DFT results

Calculations on an O atom (neighbours Zn at 2.00 Å (which has 5 O), Zn at 2.03 Å (4 O), In at 2.07 Å (4 O), In at 2.30 Å (4 O); 3.05 Å from the defect) at an O vacancy holding one H (charge 0; as H on metal; the missing O was bonded to 2 In and 1 Ga; nearest metals Ga at 1.7 Å, In at 2.3 Å, In at 3.3 Å, Ga at 3.5 Å and Zn at 3.7 Å) in a-InGaZnO$_4$ (cooling rate 270 K/ps) with HSE06 on r2SCAN geometries (remark: not checked against measurements; a learned potential made the glass; this form is never the stable one in HSE06) yield an A$_{iso}$(¹⁷O) of -60.5 MHz, a ¹⁷O hyperfine tensor eigenvalue closest to zero of -47.1 MHz, a principal value of A(¹⁷O) with the second-largest magnitude of -47.2 MHz and a principal ¹⁷O hyperfine coupling constant of largest magnitude of -87.2 MHz.